Q: What does PBE+D3(BJ) give for AgRu3 (space group Pm-3m)?
A: The frequency of the lowest Γ-point optical mode (negative values denote imaginary frequencies) is 97.08 cm⁻¹.

Task: estimate the MACE-MPA-0 (machine-learned potential) result for Pb2ZrSnO6 (space group P4mm).
Answer: frequency of the lowest Γ-point optical mode (negative values denote imaginary frequencies) -65.43 cm⁻¹

Task: estimate the PET-OMat-S (machine-learned potential) result for YScGaN3 (space group Imm2).
Answer: frequency of the lowest Γ-point optical mode (negative values denote imaginary frequencies) -171.1 cm⁻¹

Task: estimate the PET-OMat-S (machine-learned potential) result for Sr6N2PSb (space group P4/mmm) (same cell size and shape as Ca6N2PSb).
Answer: frequency of the lowest Γ-point optical mode (negative values denote imaginary frequencies) 37.23 cm⁻¹

Q: What does r²SCAN give for SrAg2Si2 (space group I4/mmm) (+3% biaxial strain in the (001) plane)?
A: The frequency of the lowest Γ-point optical mode (negative values denote imaginary frequencies) is 69.24 cm⁻¹.

Task: estimate the PBEsol result for InAlSb2 (space group Pmn21).
Answer: frequency of the lowest Γ-point optical mode (negative values denote imaginary frequencies) 28.19 cm⁻¹

Task: estimate the PBEsol result for Zn2SSe (space group R3m) (ε_[0001] = +0.8%, uniaxial).
Answer: frequency of the lowest Γ-point optical mode (negative values denote imaginary frequencies) 60.92 cm⁻¹

Task: estimate the PBE result for C15 CaPd2 (space group Fd-3m) (at 4.5 GPa).
Answer: frequency of the lowest Γ-point optical mode (negative values denote imaginary frequencies) 65.26 cm⁻¹

Q: What does PET-OMAD-S (machine-learned potential) give for gallium monophosphide (space group Pa-3) (same cell size and shape as GaAs)?
A: The frequency of the lowest Γ-point optical mode (negative values denote imaginary frequencies) is 84.93 cm⁻¹.

Task: estimate the MACE-MPA-0 (machine-learned potential) result for Co2Ni2GeSi3 (space group Pm).
Answer: frequency of the lowest Γ-point optical mode (negative values denote imaginary frequencies) 143.2 cm⁻¹

Q: What does SevenNet-l3i5 (machine-learned potential) give for Sr4AuInN2 (space group Amm2)?
A: The frequency of the lowest Γ-point optical mode (negative values denote imaginary frequencies) is 31.86 cm⁻¹.

Task: estimate the non-SCC DFTB (tight binding) result for α-quartz silicon(IV) oxide.
Answer: frequency of the lowest Γ-point optical mode (negative values denote imaginary frequencies) 110.7 cm⁻¹

Q: What does PBEsol+D3 give for trigonal tellurium?
A: The frequency of the lowest Γ-point optical mode (negative values denote imaginary frequencies) is 77.87 cm⁻¹.

Task: estimate the MEAM (force field) result for MgLi2 (space group Fd-3m).
Answer: frequency of the lowest Γ-point optical mode (negative values denote imaginary frequencies) -35.07 cm⁻¹

Q: What does PBEsol give for wurtzite AlP (space group P63mc)?
A: The frequency of the lowest Γ-point optical mode (negative values denote imaginary frequencies) is 98.88 cm⁻¹ and the mean clamped-ion dielectric constant is 8.390.
Experiment gives AlP (cubic, F-43m) an electronic permittivity of 7.6.

Q: What does MACE-MPA-0 (machine-learned potential) give for Ga2SiO5 (space group Pnma)?
A: The frequency of the lowest Γ-point optical mode (negative values denote imaginary frequencies) is 84.63 cm⁻¹.